Simulation summary

formula & symmetry & system & method & density of states within about 0.4 eV of the Fermi level [states/eV per atom] \\
\hline
Ba6IrPt2 & #148 & La-on-Ba substitution (La_Ba), on 1 of 24 sublattice sites & HSE06 & 0.559 \\